First-principles data

Q: What does r²SCAN+rVV10 give for an inhibitor layer of imidazole (bound by imidazole → imidazole*) on amorphous SiO$_2$ surface with an OH density of 4.1 nm⁻² (1.45 nm² periodic slab model) (remark: this method missed its lab check on layers' densities and losses; one patch of a glass that a learned potential made; the slab has a lower form; this layer may not form)?
A: The reaction energy per additional molecule on increasing the coverage from 0 to 0.7 nm⁻² is -1.29 eV, the reaction energy per additional molecule on increasing the coverage from 0.7 to 1.4 nm⁻² is -0.93 eV, the reaction energy per additional molecule on increasing the coverage from 1.4 to 2.1 nm⁻² is -0.99 eV, the reaction energy per additional molecule on increasing the coverage from 2.1 to 2.8 nm⁻² is -1.08 eV, the reaction energy per additional molecule on increasing the coverage from 2.8 to 3.4 nm⁻² is -0.94 eV and the reaction energy per additional molecule on increasing the coverage from 3.4 to 4.1 nm⁻² is -0.90 eV.

Q: What does rev-vdW-DF2//r²SCAN+rVV10 give for an inhibitor layer of N,N-dimethylaniline (bound by PhNMe2 → C8H10N* + ½ H2) on bare W(110) surface (1.48 nm² periodic slab model) (remark: r2SCAN+rVV10 missed its lab check on layers' densities and losses)?
A: The reaction energy per additional molecule on increasing the coverage from 0 to 0.7 nm⁻² is -3.00 eV, the reaction energy per additional molecule on increasing the coverage from 0.7 to 1.3 nm⁻² is -2.87 eV and the reaction energy per additional molecule on increasing the coverage from 1.3 to 2 nm⁻² is -2.25 eV.

Q: What does optB88-vdW//r²SCAN+rVV10 give for an inhibitor layer of 1-hexyne (bound by BuCCH → C6H9* + ½ H2) on bare Ru(0001) surface (1.57 nm² periodic slab model) (remark: r2SCAN+rVV10 missed its lab check on layers' densities and losses)?
A: The reaction energy per additional molecule on increasing the coverage from 0 to 0.6 nm⁻² is -2.74 eV, the reaction energy per additional molecule on increasing the coverage from 0.6 to 1.3 nm⁻² is -2.73 eV, the reaction energy per additional molecule on increasing the coverage from 1.3 to 1.9 nm⁻² is -2.77 eV, the reaction energy per additional molecule on increasing the coverage from 1.9 to 2.5 nm⁻² is -2.71 eV, the reaction energy per additional molecule on increasing the coverage from 2.5 to 3.8 nm⁻² is -2.23 eV and the reaction energy per additional molecule on increasing the coverage from 3.8 to 4.4 nm⁻² is -2.54 eV.

Q: What does r²SCAN+rVV10 give for an inhibitor layer of trimethoxy(propyl)silane (bound by Si(nPr)(OMe)3 → SiC6H15O3* + ½ H2) on bare Cu(111) surface (1.48 nm² periodic slab model) (remark: this method missed its lab check on layers' densities and losses; the full layer is bonded otherwise than a lone molecule; the full layer is unfavourable at 200 °C and 100 Pa; this layer may not form)?
A: The reaction energy per additional molecule on increasing the coverage from 1.3 to 2 nm⁻² is -0.10 eV and the reaction energy per additional molecule on increasing the coverage from 2 to 2.7 nm⁻² is 1.40 eV.

Q: What does r²SCAN+rVV10 on rev-vdW-DF2 geometries give for an ordered monolayer of the thiol C8H18S (R-SH → RS* + H*, R = octyl, H* on a surface anion) on bare monoclinic HfO2(001) (remark: not checked against measurements; a small difference, which magnifies errors; at one density or more, includes a rearrangement of the surface)?
A: The ΔE$_{rxn}$ per additional molecule for a coverage change from 2.53 to 3.79 nm⁻² (exothermic if negative) is -2.3 eV.

Task: estimate the rev-vdW-DF2//r²SCAN+rVV10 result for an inhibitor layer of butanoic acid (bound by nPrCOOH → C4H7O* + O* + ½ H2) on bare Mo(110) surface (1.54 nm² periodic slab model) (remark: r2SCAN+rVV10 missed its lab check on layers' densities and losses; the first product reacted further).
Answer: reaction energy per additional molecule on increasing the coverage from 3.9 to 4.6 nm⁻² -1.78 eV

Task: estimate the HSE06-D3(BJ)//r²SCAN+rVV10 result for an inhibitor layer of aniline (bound by aniline + Cl* → C6H6N* + HCl) on Si(100)-(2×1):Cl with one Cl per dimer atom (1.18 nm² periodic slab model) (remark: r2SCAN+rVV10 missed its lab check on layers' densities and losses; this layer may not form).
Answer: reaction energy per additional molecule on increasing the coverage from 0 to 0.8 nm⁻² 0.32 eV, reaction energy per additional molecule on increasing the coverage from 0.8 to 1.7 nm⁻² 0.16 eV, reaction energy per additional molecule on increasing the coverage from 1.7 to 2.5 nm⁻² 0.10 eV, reaction energy per additional molecule on increasing the coverage from 2.5 to 3.4 nm⁻² -0.06 eV and reaction energy per additional molecule on increasing the coverage from 3.4 to 4.2 nm⁻² 1.15 eV

Task: estimate the HSE06-D3(BJ)//r²SCAN+rVV10 result for an inhibitor layer of ethanol (bound by EtOH + OH* → C2H5O* + H2O) on Cu$_2$O(100) surface bearing 5.6 bridging OH groups per nm², representing the native oxide of copper (1.43 nm² periodic slab model) (remark: r2SCAN+rVV10 missed its lab check on layers' densities and losses).
Answer: reaction energy per additional molecule on increasing the coverage from 0 to 0.7 nm⁻² -0.20 eV, reaction energy per additional molecule on increasing the coverage from 0.7 to 1.4 nm⁻² -0.21 eV, reaction energy per additional molecule on increasing the coverage from 1.4 to 2.1 nm⁻² -0.22 eV, reaction energy per additional molecule on increasing the coverage from 2.1 to 2.8 nm⁻² -0.26 eV, reaction energy per additional molecule on increasing the coverage from 2.8 to 3.5 nm⁻² -0.18 eV and reaction energy per additional molecule on increasing the coverage from 3.5 to 4.2 nm⁻² -0.20 eV

Task: estimate the r²SCAN+rVV10 on rev-vdW-DF2 geometries result for an ordered monolayer of the silanetriol C12H28O3Si (O-H* + R-Si(OH)3 → O-Si(OH)2R* + H2O, R = dodecyl) on α-Al$_2$O$_3$(0001) (hydroxylated, 15.3 μ-OH/nm²) (remark: not checked against measurements; the silanes aren't cross-linked; a small difference, which magnifies errors).
Answer: ΔE$_{rxn}$ per additional molecule for a coverage change from 3.41 to 5.11 nm⁻² (exothermic if negative) 0.0 eV

Q: What does BEEF-vdW on rev-vdW-DF2 geometries give for an ordered monolayer of the sulfonic acid C8H18O3S (R-SO3H → RSO3* + H*, R = octyl, H* on a surface anion) on bare monoclinic WO3(001) (remark: not checked against measurements; a small difference, which magnifies errors; at one density or more, protons moved, so the layer isn't quite the equation's product)?
A: The ΔE$_{rxn}$ per additional molecule for a coverage change from 1.84 to 3.69 nm⁻² (exothermic if negative) is -1.1 eV.

Q: What does optB88-vdW//r²SCAN+rVV10 give for an inhibitor layer of butanethiol (bound by BuSH → C4H9S* + ½ H2) on clean (100)-oriented TiN surface (1.78 nm² periodic slab model) (remark: r2SCAN+rVV10 missed its lab check on layers' densities and losses)?
A: The reaction energy per additional molecule on increasing the coverage from 0 to 0.6 nm⁻² is -1.49 eV, the reaction energy per additional molecule on increasing the coverage from 0.6 to 1.1 nm⁻² is -1.61 eV, the reaction energy per additional molecule on increasing the coverage from 1.1 to 1.7 nm⁻² is -1.62 eV, the reaction energy per additional molecule on increasing the coverage from 1.7 to 2.2 nm⁻² is -1.82 eV, the reaction energy per additional molecule on increasing the coverage from 2.2 to 3.4 nm⁻² is -1.52 eV and the reaction energy per additional molecule on increasing the coverage from 3.4 to 3.9 nm⁻² is -1.15 eV.

Q: What does HSE06-D3(BJ)//r²SCAN+rVV10 give for an inhibitor layer of butanethiol (bound by BuSH + NH2* → C4H9S* + NH3) on amorphous Si$_2$N$_2$O with surface coverages of 1.7 nm⁻² for NH$_2$, 3.4 nm⁻² for OH and 3.4 nm⁻² for NH (1.18 nm² periodic slab model) (remark: r2SCAN+rVV10 missed its lab check on layers' densities and losses; one patch of a glass that a learned potential made; the slab has a lower form; this layer may not form)?
A: The reaction energy per additional molecule on increasing the coverage from 0 to 0.8 nm⁻² is -0.49 eV.

Q: What does optB88-vdW on rev-vdW-DF2 geometries give for an ordered monolayer of the thiol C18H38S (R-SH → RS* + H*, R = octadecyl, H* on a surface anion) on bare rutile TiO2(110) (remark: not checked against measurements; sensitive to the slab's thickness; a small difference, which magnifies errors; at one density or more, not every molecule is bonded to the surface; at one density or more, protons moved, so the layer isn't quite the equation's product)?
A: The ΔE$_{rxn}$ per additional molecule for a coverage change from 3.49 to 5.23 nm⁻² (exothermic if negative) is -2.3 eV.